crystal & symmetry & case & functional & remark & result \\
\hline
tetragonal SnIr₂Y & I4/mmm & - & LDA & - & cell volume per atom 18 Å³ per atom \\
rhombohedral ZnCdMgTe₃ & R3m & - & r²SCAN & - & ρ_calc 4.979 g cm⁻³; mean distance to the closest neighbouring atom 2.736 Å; lattice parameter along the a axis 4.497 Å; unit-cell edge length c 33.41 Å; Te-site bond length averaged over the 4 nearest neighbours 2.766 Å \\
orthorhombic V₃WC₄ & Amm2 & using the WSi₃C₄ cell parameters & PBEsol & without LO-TO splitting & ω_max(Γ) 738 cm^-1 \\
rutile-type RuO₂ & - & under biaxial strain of +3% in the (110) plane & r²SCAN & - & electron-phonon mass enhancement parameter λ 0.486; mean free path of electrons at 300 K 5.440 nm \\
HgInSe & P-6m2 & on the lattice of HgAlSe & LDA & - & near-Fermi-level density of states (DOS, window half-width ≈ 0.2 eV) 0.282 states/eV per atom \\
La2CuAuZn4SnGe & Amm2 & - & r²SCAN+D3(BJ) & - & cell volume per atom 20 Å³ per atom \\
MgZnCd5Te7 & Cm & - & PBEsol & - & effective mass of electrons 0.08 m₀ \\
tetragonal SnGaCo₂Fe₈ & I4/mmm & - & HSE06 & doubtful: it relaxed to a cell whose proportions differ from the given one's by over 8% & near-Fermi-level density of states (DOS, window half-width ≈ 0.4 eV) 0.336 states/eV per atom; spin polarization P close to the Fermi level -32.39 %; largest on-site spin moment 3.244 μB \\
orthorhombic PdPtTa₂ & Amm2 & using the Zr₂PtPd cell parameters & WC & - & computed bandgap energy 0.0 eV \\
orthorhombic ZnInTlSiTe₄ & I222 & +1.5% axial strain in the [100] direction & HISS & without LO-TO splitting & ω_max(Γ) 371 cm^-1 \\
trigonal Zr₃SSe₅ & P3m1 & 2 GPa & HSE06+D3(BJ) & - & computed Eg^dir 1.334 eV \\
rhombohedral PbSrNa₂I₆ & R3 & - & PET-OMat-S (machine-learned potential) & - & cell volume per atom 43 Å³ per atom \\